Calculated properties

Compound & Case & Functional & Remark & Result \\
\hline
InAlP$_{2}$ (001) with a Bi overlayer & - & r2SCAN meta-GGA & - & interfacial energy 0.59 J m⁻² \\
Fm-3m Ir(100) on Fm-3m MgO(100) & - & r²SCAN+rVV10 & this method failed a lab check: work of separation & ideal work of separation (W$_{sep}$) 1.09 J m⁻² \\
R-3m PtTe(0001) on P4/mmm TaRu(101) & - & r²SCAN+rVV10 & - & ideal work of separation (W$_{sep}$) 1.98 J m⁻²; shortest film–substrate distance 2.62 angstrom; contact potential difference 0.09 eV \\
NiSi$_{2}$(001)/Si(001) interface with Co substituted for Ni & 1.69×10¹⁴ cm⁻² & HSE06 hybrid DFT & an idealized interface; the same calculation in r2SCAN failed its lab check & energy of segregation to the interface from within NiSi$_{2}$ 0.17 eV; Schottky barrier height change for electrons relative to the clean interface 0.00 eV \\
face-centered cubic Ag (111)/rhombohedral GeTe (11-20) interface & - & r²SCAN+rVV10 & - & shortest film–substrate distance 2.58 angstrom; interfacial dipole energy 0.03 eV \\
orthorhombic Ta$_{5}$B$_{6}$ (010)/tetragonal YB$_{4}$ (001) interface & - & r²SCAN+rVV10 & - & shortest film–substrate distance 1.82 angstrom \\
crystalline Pt$_{3}$Ti/a-HfSiO$_{4}$ stack, interfacial oxygen 4.5 nm⁻² & - & r2SCAN meta-GGA & a learned potential made the glass; this method failed its lab check & WF_eff 5.640 eV \\
crystalline V$_{3}$YN$_{4}$/a-HfO$_{2}$ stack, interfacial oxygen 7 nm⁻² & - & r2SCAN meta-GGA & a learned potential made the glass & electrode work function (WF) after interface cleavage 3.552 eV \\